Computed values

With r²SCAN, we obtain for a Ga atom (bonded to 4 O at 1.83 to 1.88 Å) (the lower in coupling of 2 such) in amorphous In-Ga-O with In:Ga = 1:1 (quenched structure 4, no defects) (remark: such values missed their lab check; a learned potential made the glass) a NQCC C_Q for Ga-71 of -12.1 MHz and an asymmetry parameter η of the electric field gradient tensor of 0.41.

Calculations on a Ga atom (bonded to 4 O; to 5 O without the defect; 2.58 Å from the defect) at an O vacancy holding two H (charge +2; as one H on metal and a hydroxyl; the missing O was bonded to 1 In and 2 Ga; nearest metals Ga at 1.8 Å, In at 2.1 Å, Ga at 2.2 Å, In at 3.3 Å and Ga at 3.6 Å) in amorphous In-Ga-O with In:Ga = 1:2 with LAK on r2SCAN geometries (remark: such values missed their lab check; a learned potential made the glass; the structure isn't a minimum in HSE06) yield a NQCC C_Q for Ga-71 of 16.0 MHz.

With r²SCAN, we obtain for a Ga atom (bonded to 4 O at 1.81 to 1.91 Å) in a-InGaZnO$_{4}$ (low density, 5.24 g/cc) (quenched structure 5, no defects) (remark: such values missed their lab check; a learned potential made the glass) a NQCC C_Q for Ga-71 of 18.3 MHz and an asymmetry parameter η of the electric field gradient tensor of 0.18.

With HSE06 on r2SCAN geometries, we obtain for a Ga atom (bonded to 6 O; 3.67 Å from the defect) at an O vacancy holding one H (charge +1; as H on metal; the missing O was bonded to 4 In; nearest metals In at 2.0 Å, In at 2.3 Å, In at 2.6 Å, In at 2.7 Å and Ga at 3.4 Å) in amorphous In-Ga-Zn oxide (In:Ga:Zn = 10:1:1) (remark: such values missed their lab check; a learned potential made the glass; the sign means little, as η is near 1) a NQCC C_Q for Ga-71 of 13.3 MHz.